- GaN (gallium mononitride), Mn_{Ga}–V_{N} center, charge -1, spin 2, about C1 symmetry, nucleus: Mn with 3 N at 2.10 to 2.14 Å, part of the defect and with the most spin: PBEsol on HSE06 geometries (remark: transition-metal guests' couplings missed their lab check; may be spin-contaminated; the orbital term is left out, and may be large) isotropic hyperfine constant a of ⁵⁵Mn -88.2 MHz, axial hyperfine constant b(⁵⁵Mn) (A∥ = A_iso + 2b) 16.3 MHz